| formula | space group | case | functional | result |
|---|---|---|---|---|
| rock-salt HfN | Fm-3m | -2.4% uniaxial strain along [111] | PBEsol+SOC | density of states within about 0.2 eV of the Fermi level 0.286 states/eV per atom; mean Fermi velocity 11.01 10⁵ m/s; energy relative to the unstrained cell 7.065 meV/atom; uniaxial stress, positive in tension -8.283 GPa |
| ordered Sn0.5Ge0.5P0.25As0.75 | C2 | - | HSE06 | density of states within about 0.2 eV of the Fermi level 0.101 states/eV per atom |
| Ti5Ge | Cmmm | - | HSE06 | density of states within about 0.2 eV of the Fermi level 0.531 states/eV per atom |
| orthorhombic nickel monosilicide | Pnma | under uniaxial strain of +2.25% in the [010] direction, other dimensions fixed | PBEsol | density of states within about 0.2 eV of the Fermi level 0.258 states/eV per atom; energy relative to the unstrained cell 4.860 meV/atom; uniaxial stress, positive in tension 5.810 GPa |